Computed values

Formula & Case & Functional & Remark & Result \\
\hline
amorphous Ga-Zn oxide (Ga:Zn = 1:5) & O atom (bonded to 2 Ga and 1 Zn; 3.20 Å from the defect) at an O vacancy holding two H (charge +2; as one H on metal and a hydroxyl; the missing O was bonded to 4 Zn; nearest metals Zn at 1.9 Å, Zn at 2.0 Å, Zn at 2.4 Å, Zn at 2.7 Å and Zn at 3.5 Å) & HSE06 on r2SCAN geometries & such values missed their lab check; a learned potential made the glass & ¹⁷O NMR quadrupolar coupling parameter C_Q 4.61 MHz \\
non-crystalline Ga-Zn oxide of metal composition Ga:Zn = 1:1 & O atom (bonded to 1 Ga and 3 Zn; 3.39 Å from the defect) at an O vacancy (charge +2; the missing O was bonded to 1 Ga and 2 Zn; nearest metals Zn at 1.9 Å, Ga at 2.4 Å, Zn at 2.4 Å, Ga at 2.7 Å and Zn at 2.8 Å) & r2SCAN & such values missed their lab check; a learned potential made the glass & ¹⁷O NMR quadrupolar coupling parameter C_Q -3.62 MHz; asymmetry parameter η of the electric field gradient tensor 0.67 \\
amorphous In-Ga-Zn oxide (In:Ga:Zn = 2:1:2) & O atom (bonded to 2 In and 1 Ga; 2.88 Å from the defect) at interstitial H (charge +1; as a hydroxyl; nearest metals Zn at 2.5 Å, Zn at 2.5 Å, Ga at 2.5 Å, In at 2.7 Å and In at 3.2 Å) & r2SCAN & such values missed their lab check; a learned potential made the glass & ¹⁷O NMR quadrupolar coupling parameter C_Q 4.29 MHz; asymmetry parameter η of the electric field gradient tensor 0.50 \\
non-crystalline In-Zn oxide of metal composition In:Zn = 1:3 & O atom (bonded to 2 In and 1 Zn; 3.46 Å from the defect) at an O vacancy holding two H (charge +2; as one H on metal and a hydroxyl; the missing O was bonded to 3 In and 1 Zn; nearest metals Zn at 1.7 Å, In at 2.0 Å, In at 2.6 Å, In at 3.0 Å and In at 3.6 Å) & r2SCAN & such values missed their lab check; a learned potential made the glass & ¹⁷O NMR quadrupolar coupling parameter C_Q 4.65 MHz; asymmetry parameter η of the electric field gradient tensor 0.19 \\
non-crystalline In-Ga oxide of metal composition In:Ga = 1:2 & O atom (bonded to 3 Ga; 2.64 Å from the defect) at an O vacancy (charge 0; the missing O was bonded to 2 In and 2 Ga; nearest metals Ga at 1.5 Å, In at 1.8 Å, In at 2.2 Å, Ga at 2.5 Å and Ga at 3.7 Å) & LAK on r2SCAN geometries & such values missed their lab check; a learned potential made the glass & ¹⁷O NMR quadrupolar coupling parameter C_Q 5.20 MHz \\
amorphous In-Ga oxide (In:Ga = 1:5) & O atom (bonded to 3 Ga; 3.08 Å from the defect) at an O vacancy (charge 0; the missing O was bonded to 3 Ga; nearest metals Ga at 1.4 Å, Ga at 1.8 Å, Ga at 2.2 Å, Ga at 3.4 Å and Ga at 3.4 Å) & HSE06 on r2SCAN geometries & such values missed their lab check; a learned potential made the glass & ¹⁷O NMR quadrupolar coupling parameter C_Q 6.52 MHz \\
In-Ga-Zn oxide (amorphous, 2:1:3 metal atomic ratio) & O atom (bonded to 2 In, 1 Ga and 1 Zn; 3.97 Å from the defect) at an O vacancy holding two H (charge 0; as two H on metals; the missing O was bonded to 1 Ga and 3 Zn; nearest metals Zn at 1.9 Å, Zn at 2.0 Å, Zn at 2.5 Å, Ga at 3.2 Å and Zn at 3.3 Å) & HSE06 on r2SCAN geometries & such values missed their lab check; a learned potential made the glass & ¹⁷O NMR quadrupolar coupling parameter C_Q 2.89 MHz \\
amorphous In-Ga-Zn oxide (In:Ga:Zn = 1:2:1) & O atom (bonded to 1 Ga and 3 Zn; 2.82 Å from the defect) at interstitial H (charge +1; as a hydroxyl; nearest metals In at 2.6 Å, Zn at 2.7 Å, In at 2.8 Å, Zn at 2.9 Å and In at 3.0 Å) & HSE06 on r2SCAN geometries & such values missed their lab check; a learned potential made the glass & ¹⁷O NMR quadrupolar coupling parameter C_Q 2.12 MHz \\
amorphous Ga-Zn oxide (Ga:Zn = 2:1) & O atom (bonded to 2 Ga and 1 Zn; 2.91 Å from the defect) (the higher in coupling of 2 such) at an O vacancy with two H 3.4 and 5.8 Å away (charge +2; as one H on metal and a hydroxyl; the missing O was bonded to 2 Ga and 1 Zn; the metals nearest to the vacant site are Ga at 1.7 Å, Ga at 2.0 Å, Zn at 2.2 Å, Ga at 3.3 Å and Zn at 3.4 Å) & HSE06 on r2SCAN geometries & such values missed their lab check; a learned potential made the glass; includes a lasting rearrangement of the glass & ¹⁷O NMR quadrupolar coupling parameter C_Q 5.90 MHz \\
non-crystalline In-Ga oxide of metal composition In:Ga = 2:1 & O atom (bonded to 2 In and 1 Ga; 2.63 Å from the defect) at an O vacancy holding one H (charge +1; as H on metal; the missing O was bonded to 4 In; nearest metals In at 2.0 Å, In at 2.3 Å, In at 2.4 Å, In at 2.5 Å and In at 3.3 Å) & HSE06 on r2SCAN geometries & such values missed their lab check; a learned potential made the glass; includes a lasting rearrangement of the glass & ¹⁷O NMR quadrupolar coupling parameter C_Q 4.70 MHz \\
amorphous In-Zn oxide (In:Zn = 2:1) & O atom (bonded to 2 In and 2 Zn; 3.52 Å from the defect) at an O vacancy (charge 0; the missing O was bonded to 2 In and 1 Zn; nearest metals In at 1.5 Å, In at 1.9 Å, Zn at 2.1 Å, Zn at 3.6 Å and In at 3.6 Å) & r2SCAN & such values missed their lab check; a learned potential made the glass; includes a lasting rearrangement of the glass & ¹⁷O NMR quadrupolar coupling parameter C_Q 3.48 MHz; asymmetry parameter η of the electric field gradient tensor 0.75 \\
non-crystalline Ga-Zn oxide of metal composition Ga:Zn = 1:2 & O atom (bonded to 2 Ga and 2 Zn; 3.29 Å from the defect) at interstitial H (charge +1; as a hydroxyl; nearest metals Zn at 2.5 Å, Zn at 2.5 Å, Zn at 2.5 Å, Zn at 2.8 Å and Zn at 2.8 Å) & r2SCAN & such values missed their lab check; a learned potential made the glass & ¹⁷O NMR quadrupolar coupling parameter C_Q 2.19 MHz; asymmetry parameter η of the electric field gradient tensor 0.39 \\
non-crystalline In-Zn oxide of metal composition In:Zn = 1:1 & O atom (bonded to 2 In and 2 Zn at 1.98 to 2.19 Å), pristine, quenched model 6 & r2SCAN with semicore states & such values missed their lab check; a learned potential made the glass & ¹⁷O NMR quadrupolar coupling parameter C_Q 2.71 MHz \\
amorphous In-Ga-Zn oxide (In:Ga:Zn = 2:3:1) & O atom (bonded to 1 In and 2 Ga; 3.40 Å from the defect) at an O vacancy holding one H (charge -1; as H on metal; the missing O was bonded to 1 In, 2 Ga and 1 Zn; nearest metals In at 1.6 Å, Ga at 2.0 Å, Ga at 2.1 Å, Zn at 2.7 Å and Ga at 3.5 Å) & HSE06 on r2SCAN geometries & such values missed their lab check; a learned potential made the glass; it may ionize in a larger cell; metals trap two of the electrons, and in HSE06 such forms are almost never as stable as charge +1 & ¹⁷O NMR quadrupolar coupling parameter C_Q 5.01 MHz \\
non-crystalline In-Ga oxide of metal composition In:Ga = 1:1 & O atom (bonded to 2 In and 1 Ga at 1.88 to 2.15 Å), pristine, quenched model 6 & LAK on r2SCAN geometries & such values missed their lab check; a learned potential made the glass & ¹⁷O NMR quadrupolar coupling parameter C_Q 4.07 MHz \\
In-Ga-Zn oxide (amorphous, 1:3:2 metal atomic ratio) & O atom (bonded to 1 In and 2 Ga; 3.65 Å from the defect) at an O vacancy with one H 3.6 Å away (charge -1; as H on metal; the missing O was bonded to 1 Ga and 3 Zn; the metals nearest to the vacant site are Zn at 1.2 Å, Ga at 1.6 Å, Zn at 2.4 Å, Ga at 3.0 Å and Ga at 3.5 Å) & HSE06 on r2SCAN geometries & such values missed their lab check; a learned potential made the glass; metals trap two of the electrons, and in HSE06 such forms are almost never as stable as charge +1 & ¹⁷O NMR quadrupolar coupling parameter C_Q 5.87 MHz \\